First-principles data

F on O's site in Bi2O2(SO4) (C2/c) (site 8f at 0.25 0.47 0.62) was studied in r²SCAN with HSE06 band edges, where its ZPL energy for hole capture by the 0 charge state equals 3.33 eV, its relaxation energy for hole capture in charge state 0 equals 1.36 eV, its average phonon energy for hole capture in charge state 0 equals 42 meV, its Huang–Rhys factor (lower bound) for hole capture in the 0 charge state equals 32.6, its classical barrier height Eb for nonradiative h⁺ capture at q = 0 equals 0.71 eV and its PL peak position for radiative hole capture by the 0 charge state equals 1.97 eV.

Within r²SCAN+rVV10 with HSE06 band edges, a Se monovacancy (V_{Se}) in beta-NaFeO2-type lithium indium diselenide (site 4a: 0.08 0.63 0.38) is found to have a zero-phonon energy for electron capture at a centre of charge +2 of 1.44 eV, a structural relaxation energy after a defect of charge +2 captures an electron of 1.11 eV, a mean phonon energy Eph for capture of an electron by the +2 charge state of 8 meV, a lower bound on the Huang–Rhys factor S for electron capture in charge state +2 of 141.3 and a classical electron capture barrier ΔEb (initial charge +2) of 0.02 eV.

Ga vacancy in Sr3Ga2P4 (C2/c) was studied in r²SCAN with HSE06 band edges, where its ZPL energy for hole capture by the 0 charge state equals 0.92 eV, its relaxation energy for hole capture in charge state 0 equals 0.60 eV, its average phonon energy for hole capture in charge state 0 equals 19 meV, its Huang–Rhys factor (lower bound) for hole capture in the 0 charge state equals 32.0 and its classical barrier height Eb for nonradiative h⁺ capture at q = 0 equals 0.04 eV.

Li substituting for Mg (Li_{Mg}) in olivine-type Mg₂SiS₄ (Pnma, No. 62) (Wyckoff position 4c at (0.23, 0.25, 0.49)) was studied in r²SCAN with HSE06 band edges, where its zero-phonon energy for electron capture at a centre of charge 0 equals 3.33 eV, its structural relaxation energy after a defect of charge 0 captures an electron equals 0.51 eV, its mean phonon energy Eph for capture of an electron by the 0 charge state equals 41 meV, its lower bound on the Huang–Rhys factor S for electron capture in charge state 0 equals 12.6, its classical electron capture barrier ΔEb (initial charge 0) equals 3.87 eV and its emission peak energy for radiative electron capture in charge state 0 equals 2.82 eV.

Se vacancy in Si2Se (Cmcm) was studied in r²SCAN+rVV10 with HSE06 band edges, where its zero-phonon energy for electron capture at a centre of charge 0 equals 0.28 eV, its structural relaxation energy after a defect of charge 0 captures an electron equals 0.19 eV, its mean phonon energy Eph for capture of an electron by the 0 charge state equals 31 meV, its lower bound on the Huang–Rhys factor S for electron capture in charge state 0 equals 6.2 and its classical electron capture barrier ΔEb (initial charge 0) equals 0.01 eV.

An O interstitial (Oᵢ) in tetragonal Ba₃Hf₂O₇ (I4/mmm, No. 139) was studied in r²SCAN with HSE06 band edges, where its ZPL energy for hole capture by the -1 charge state equals 2.90 eV, its relaxation energy for hole capture in charge state -1 equals 2.19 eV, its average phonon energy for hole capture in charge state -1 equals 33 meV, its Huang–Rhys factor (lower bound) for hole capture in the -1 charge state equals 66.8 and its classical barrier height Eb for nonradiative h⁺ capture at q = -1 equals 0.06 eV.

Cu substituting for W (Cu_{W}) in 2H-tungsten diselenide was studied in DD-RSH-CAM, where its zero-phonon energy for electron capture at a centre of charge 0 equals 0.92 eV, its structural relaxation energy after a defect of charge 0 captures an electron equals 0.05 eV, its emission peak energy for radiative electron capture in charge state 0 equals 0.86 eV and its emission FWHM at 300 K for electron capture in charge state 0 equals 0.12 eV.

N substituting for O (N_{O}) in trigonal ScAlTeO₆ (P-31c, No. 163) was studied in r²SCAN with HSE06 band edges, where its ZPL energy for hole capture by the -1 charge state equals 2.91 eV, its relaxation energy for hole capture in charge state -1 equals 1.14 eV, its average phonon energy for hole capture in charge state -1 equals 63 meV, its Huang–Rhys factor (lower bound) for hole capture in the -1 charge state equals 18.0, its classical barrier height Eb for nonradiative h⁺ capture at q = -1 equals 0.69 eV and its PL peak position for radiative hole capture by the -1 charge state equals 1.78 eV.

N on W's site in ScWN3 (P21/m) was studied in r²SCAN with HSE06 band edges, where its zero-phonon energy for electron capture at a centre of charge 0 equals 1.72 eV, its structural relaxation energy after a defect of charge 0 captures an electron equals 0.54 eV, its mean phonon energy Eph for capture of an electron by the 0 charge state equals 67 meV, its lower bound on the Huang–Rhys factor S for electron capture in charge state 0 equals 8.0, its classical electron capture barrier ΔEb (initial charge 0) equals 0.66 eV and its emission peak energy for radiative electron capture in charge state 0 equals 1.19 eV.

Li substituting for Mg (Li_{Mg}) in orthorhombic MgHf₂O₅ (Cmcm, No. 63) was studied in r²SCAN with HSE06 band edges, where its zero-phonon energy for electron capture at a centre of charge 0 equals 4.98 eV, its structural relaxation energy after a defect of charge 0 captures an electron equals 1.68 eV, its mean phonon energy Eph for capture of an electron by the 0 charge state equals 53 meV, its lower bound on the Huang–Rhys factor S for electron capture in charge state 0 equals 31.7, its classical electron capture barrier ΔEb (initial charge 0) equals 1.61 eV and its emission peak energy for radiative electron capture in charge state 0 equals 3.30 eV.

C substituting for O (C_{O}) in y-yttrium disilicate (on the 2e position, fractional coordinates 0.99, 0.25, 0.34) was studied in r²SCAN with HSE06 band edges (remark: further charges may be stable), where its zero-phonon energy for electron capture at a centre of charge +2 equals 3.86 eV, its structural relaxation energy after a defect of charge +2 captures an electron equals 1.42 eV, its mean phonon energy Eph for capture of an electron by the +2 charge state equals 111 meV, its lower bound on the Huang–Rhys factor S for electron capture in charge state +2 equals 12.7, its classical electron capture barrier ΔEb (initial charge +2) equals 1.05 eV and its emission peak energy for radiative electron capture in charge state +2 equals 2.44 eV.

Vanadium substituting for Hf in cubic hafnium(IV) nitride was studied in r²SCAN with HSE06 band edges, where its ZPL energy for hole capture by the -1 charge state equals 1.19 eV, its relaxation energy for hole capture in charge state -1 equals 0.47 eV, its average phonon energy for hole capture in charge state -1 equals 56 meV, its classical barrier height Eb for nonradiative h⁺ capture at q = -1 equals 0.28 eV, its PL peak position for radiative hole capture by the -1 charge state equals 0.73 eV and its photoluminescence linewidth at 300 K for recombination of a valence-band hole with the defect in charge state -1 equals 0.43 eV.